DFT results

amorphous HfO2 with 6.7 OH/nm², reaction O-H* + LaCp3 → O-La(C5H5)2* + CpH (LaCp3 = tris(cyclopentadienyl)lanthanum), 1.19 nm² supercell by rev-vdW-DF2//r²SCAN+rVV10 (remark: not checked against measurements; one patch of a glass that a learned potential made) → reaction energy (from the separated reactants to the adsorbed products) -1.54 eV, reaction energy (from the separated reactants to the separated products) -1.11 eV, desorption energy of the gaseous product 0.43 eV